Simulation summary

When the reaction AlH3Cl* → AlH2Cl* + H* on Al-terminated RuAl(100) is calculated with optB88-vdW//rev-vdW-DF2 (remark: this method puts whole depositions too far uphill), the reaction energy (each species adsorbed separately) is 0.51 eV.

When the gas-phase reaction Ag(hfac) + H2O → Ag(OH) + Hhfac (hfac: hexafluoroacetylacetonato) is calculated with ωB97M(2)//PBE0-D3(BJ) (remark: not checked against measurements), the reaction enthalpy at 298 K is 126.9 kJ/mol.

We ran DFT (r2SCAN) on wurtzite Al0.83Sc0.17N with Lu on 8.33% of the cation sites (stress-free, one quasi-random Al36Sc8Lu4N48 cell) (remark: not checked against measurements) and found that its lattice constant a is 3.239 Å and its lattice constant c is 5.034 Å.

When the first TS in the aqueous-phase, NH$_{3}$-promoted hydrolysis of the Si-N bond of silicon nitride modeled as the cluster Si(OH)$_{3}$-NHSiH$_{3}$ (3 further explicit waters, etchant at 1 mol/L, associative path; at this point: Si-O forms) is calculated with B3LYP-D4/C-PCM, the Si-N distance (bond to the leaving group) is 1.718 Å, the magnitude of the imaginary frequency is 111 cm-1, the Si-O distance (forming bond) is 2.254 Å and the angle between the forming bond and the bond to the leaving group is 80 degrees.

When an O atom (bonded to 3 Ga; 2.97 Å from the defect) at interstitial H (charge +1; as a hydroxyl; nearest metals Ga at 2.3 Å, Ga at 2.4 Å, Ga at 2.4 Å, Ga at 2.8 Å and Ga at 3.0 Å) in amorphous Ga2O3 is calculated with DFT (r2SCAN) (remark: not checked against measurements; a learned potential made the glass; without the cell's charged background, about 0.2 eV higher per unit of positive charge; with the core hole its sign may differ), the initial-state O 1s binding-energy shift (relative to its element's mean in the defect-free film) is -0.05 eV and the initial-state O 1s binding-energy shift (relative to the same atom without the defect) is 0.04 eV.

When As on In's site in ZnInGaO4 (space group R3m) (ordered model, charge +2, no free-carrier scattering, 1e20 defects/cm³) is calculated with PBEsol (partly with r2SCAN force constants) + T-matrix and Boltzmann transport (remark: the same calculation in r2SCAN missed its lab check on dopants that give free carriers; the defect's scattering is probably a little low; the real, disordered material conducts heat much less well), the mean phonon-defect scattering rate (0.5 THz) is 0.021 ns⁻¹, the mean phonon-defect scattering rate (1 THz) is 0.28 ns⁻¹, the mean phonon-defect scattering rate (1.5 THz) is 1.4 ns⁻¹, the mean phonon-defect scattering rate (2 THz) is 5.5 ns⁻¹, the mean phonon-defect scattering rate (3 THz) is 43 ns⁻¹ and the mean phonon-defect scattering rate (4 THz) is 82 ns⁻¹.

When the gas-phase dissociative ionization e⁻ + W(CO)(NH3) → W(CO) + NH3⁺ + 2 e⁻ is calculated with r2SCAN-D4//ωB97X-D3(BJ) (remark: not checked against measurements; a ground state's spin is unsure), the thermochemical threshold energy at 0 K is 10.99 eV.

When an O vacancy defect near the interface of an amorphous SiO$_{2}$ film with a β-Ga$_{2}$O$_{3}$($\bar{2}$01) substrate (z = 1.4 Å into a-SiO$_{2}$ (z = 0 at interface 1), bonding neighbors: 2 Si) is calculated with TASK (remark: one site in one model; a metastable level in HSE06; the same calculation in HSE06 missed its lab check), the transition level above valence band of β-Ga2O3 (+1/0) is 2.17 eV.